DFT results

compound; space group; system; method; remark; result
amorphous phase of In-Ga-Zn-O with 1:1:2 cation stoichiometry; -; "O atom (neighbours Zn at 1.96 Å (which has 5 O), Zn at 1.99 Å (3 O), Zn at 2.00 Å (3 O), Zn at 2.00 Å (4 O); 2.54 Å from the defect) at an O vacancy holding one H (charge -1; as H on metal; the missing O was bonded to 2 Ga and 1 Zn; nearest metals Ga at 1.5 Å, Ga at 1.7 Å, Zn at 2.1 Å, Zn at 3.2 Å and Zn at 3.4 Å)"; HSE06 ΔSCF on r2SCAN geometries; "not checked against measurements; a learned potential made the glass; metals trap two of the electrons, and in HSE06 such forms are almost never as stable as charge +1; without the cell's charged background, about 0.2 eV higher per unit of positive charge"; core-electron binding energy shift ΔCEBE of O 1s from the O mean in the defect-free film -0.82 eV
GeO2 on Ge(001) (model 2); -; "O atom (bonded to 2 Ge at 1.77 to 1.80 Å with an angle of 134°; 3.5 Å from the defect's centre; 0.3 Å into the Ge from the interface) at a Ge dangling bond (backed by three Ge) (charge -1; 2.0 Å into the Ge from the interface) in a stack"; HSE06 ΔSCF; "atoms' shifts narrowly missed their lab check; one small model of the interface; includes this model's interface dipole"; O 1s binding energy shift relative to the average inside the defect-free amorphous GeO₂ -1.68 eV
amorphous phase of In-Ga-Zn-O with 2:1:3 cation stoichiometry; -; "O atom (neighbours Zn at 2.00 Å (which has 4 O), In at 2.12 Å (5 O), In at 2.20 Å (4 O), Zn at 2.27 Å (5 O); 2.88 Å from the defect) at an O vacancy (charge 0; the missing O was bonded to 3 In and 1 Zn; nearest metals Zn at 1.9 Å, In at 1.9 Å, In at 2.1 Å, In at 2.3 Å and Ga at 3.3 Å)"; HSE06 ΔSCF on r2SCAN geometries; "not checked against measurements; a learned potential made the glass"; core-electron binding energy shift ΔCEBE of O 1s from the O mean in the defect-free film -0.78 eV
Si₄O₅N₂-on-silicon system with (001) substrate orientation; -; "O atom (bonded to 3 Si at 1.77 to 1.93 Å; 2.6 Å from the defect's centre; 0.6 Å into the Si from the interface) at interstitial H (charge +1; 0.1 Å into the Si from the interface) in a stack"; HSE06 ΔSCF; "atoms' shifts narrowly missed their lab check; one small model of the interface; includes a wider rearrangement of the stack; atoms move off their sites"; O 1s CLS vs. the same atom with the defect absent 1.96 eV
SiO2 on the polar faces of GaN; -; "O atom (bonded to 3 Si at 1.76 to 1.79 Å; 2.4 Å from the defect's centre; 1.3 Å into the amorphous SiO2 from the interface at the N face (000-1) of GaN) at an O vacancy (charge +2; 2.7 Å into the amorphous SiO2 from the interface at the N face (000-1) of GaN) in a stack"; PBEsol ΔSCF on HSE06 geometries; "atoms' shifts narrowly missed their lab check; one small model of the interface"; "O 1s binding energy shift relative to the average inside the defect-free amorphous SiO₂ 2.38 eV; O 1s binding energy shift due to initial-state effects, relative to the line averaged over the interior of the amorphous SiO₂ before the defect is introduced 3.28 eV; O 1s binding energy shift arising from final-state effects, relative to the average line inside the amorphous SiO₂ in the absence of the defect -0.90 eV"
amorphous Al2O3 on amorphous InGaZnO4; -; "O atom (bonded to 1 Ga at 1.84 Å, 1 Zn at 2.04 Å and 1 In at 2.16 Å; 2.7 Å from the defect's centre; 1.7 Å into the amorphous InGaZnO4 from the interface) at an O vacancy (charge 0; 3.9 Å into the amorphous InGaZnO4 from the interface) in a stack"; HSE06 ΔSCF; "atoms' shifts narrowly missed their lab check; one small model of the interface; includes a wider rearrangement of the stack"; O 1s CLS vs. the same atom with the defect absent -0.05 eV
α-Al₂O₃ with a hydroxylated (0001) facet carrying terminal OH at 5.1 nm⁻² and bridged OH at 5.1 nm⁻²; -; "O atom (bonded to H and C; accepting an H bond from O, donating an H bond to O) of intact adsorbed acetylacetone (enol), coverage 0.73 per nm²"; HSE06 ΔSCF on r2SCAN+rVV10 geometries; "not checked against measurements; a bond of the surface opens"; O 1s XPS binding-energy shift w.r.t. O bonded to H and C in gas-phase 2,4-pentanedione (Hacac) 0.81 eV
amorphous HfO2 on amorphous InGaZnO4; -; "O atom (bonded to 1 Ga at 1.82 Å, 1 Hf at 2.01 Å and 1 In at 2.19 Å; 2.2 Å from the defect's centre; 0.9 Å into the amorphous InGaZnO4 from the interface) at an O vacancy (charge 0; 0.9 Å into the amorphous InGaZnO4 from the interface) in a stack"; HSE06 ΔSCF; "atoms' shifts narrowly missed their lab check; one small model of the interface"; O 1s binding energy shift relative to the average inside the defect-free amorphous InGaZnO₄ -0.52 eV
amorphous Ga-Zn-O with Ga:Zn = 1:1; -; O atom (neighbours Ga at 1.82 Å (which has 4 O), Zn at 1.91 Å (4 O), Zn at 2.04 Å (4 O)), defect-free, quenched sample 7; HSE06 ΔSCF on r2SCAN geometries; "not checked against measurements; a learned potential made the glass"; core-electron binding energy shift ΔCEBE of O 1s from the O mean in the defect-free film -0.50 eV
bixbyite indium oxide; Ia-3; pair made of gallium at the indium position and molybdenum at the indium position, charge +3, on the In site with 6 O at 2.13 to 2.23 Å, atom: O with 1 Mo at 1.81 Å and 2 In at 2.30 to 2.39 Å, 1.8 Å from the defect; r2SCAN ΔSCF; such values missed their lab check; "O 1s core-level binding energy shift from the defect-free crystal 1.79 eV; O 1s initial-state CLS vs. defect-free bulk 2.16 eV; screening contribution to the O 1s binding-energy shift with respect to the pristine crystal -0.37 eV"
W(001)/Hf₀.₅Zr₀.₅O₂ (orthorhombic)/W(001) + 6.0 O/nm²; -; "O atom (bonded to 3 W at 2.08 to 2.29 Å and 1 Zr at 2.22 Å; 1.4 Å from the defect's centre; 0.3 Å outside the electrode's outer plane that the polarization points towards) at a W vacancy (in the electrode's outer plane that the polarization points towards) in a stack"; PBEsol ΔSCF on r2SCAN geometries; "atoms' shifts narrowly missed their lab check; one small model of the interface; the stack has a lower, rebuilt form; includes a wider rearrangement of the stack; atoms move off their sites; the shift's zero is unsure by a few tenths of an eV"; "O 1s BE shift with respect to the mean pristine orthorhombic Hf₀.₅Zr₀.₅O₂ line between 3 and 5.5 Å from the metal -0.18 eV; initial-state part of the O 1s shift (relative to the mean line 3 to 5.5 Å from the metal in the orthorhombic Hf0.5Zr0.5O2 without the defect) 0.78 eV; final-state (screening) part of the O 1s shift (relative to the mean line 3 to 5.5 Å from the metal in the orthorhombic Hf0.5Zr0.5O2 without the defect) -0.96 eV"
orthorhombic Hf₀.₅Zr₀.₅O₂ sandwiched between two TiN(111) electrodes with 5.6 extra O/nm²; -; "added O atom (bonded to 2 Ti at 2.01 to 2.20 Å and 2 Zr at 2.18 to 2.28 Å; 1.5 Å into the orthorhombic Hf0.5Zr0.5O2 from the electrode's outer plane that the polarization points away from) at interstitial O (1.5 Å into the orthorhombic Hf0.5Zr0.5O2 from the electrode's outer plane that the polarization points away from) in a stack"; LAK ΔSCF on r2SCAN geometries; "atoms' shifts narrowly missed their lab check; one small model of the interface; the oxide has a head-to-head domain wall; includes a wider rearrangement of the stack; atoms move off their sites; the shift's zero is unsure by a few tenths of an eV"; O 1s BE shift with respect to the mean pristine orthorhombic Hf₀.₅Zr₀.₅O₂ line between 3 and 5.5 Å from the metal -1.28 eV